Simulation summary

Within r2SCAN, Mn-doped Σ9 (114)[1-10] symmetric tilt grain boundary in bcc Mo (Γ = 1/0.84 atoms/nm²) (remark: this method missed its lab check) is found to have a segregation energy from a substitutional site in bulk Mo (negative if bound) (most stable site) of -0.61 eV.